First-principles data

| Formula | Symmetry | Theory | Result |
|---|---|---|---|
| Be4Si3CN8 | C2 | DFT-HSE06 | average nearest-neighbor distance around C (CN = 4) 1.520 Å; average nearest-neighbor distance around Si (CN = 4) 1.726 Å |
| SnGeC8 | Cm | DFT-r2SCAN | average nearest-neighbor distance around C (CN = 4) 1.734 Å |
| SiCO4 | P1 | DFT-r2SCAN | average nearest-neighbor distance around C (CN = 4) 1.388 Å |